Simulation summary

Calculations on the reaction Ta(N(CH3)2)5(NH2)* → Ta(HN(CH3)2)(N(CH3)2)4(NH)* on N-terminated ε-TaN(10-11) with optB88-vdW//rev-vdW-DF2 (remark: the same calculation in rev-vdW-DF2 missed its lab check; only an estimate, as no saddle converged; further bonds break past the saddle) yield an activation energy from the adsorbed reactant of 1.36 eV.